Simulation summary

Ni (Fm-3m), adsorbed atomic S on the (111) surface, unreconstructed, with the B step (close-packed, with a triangular microfacet), on the vicinal (332) surface with terraces 11.3 Å wide, one S per 7.3 Å of step, with S at the step, bonded to 1 Ni of the step's foot, 2 Ni of the step's edge and 2 Ni of the terrace; PBEsol (remark: not checked against measurements); relative energy ΔE with respect to the most favorable terrace site: -0.46 eV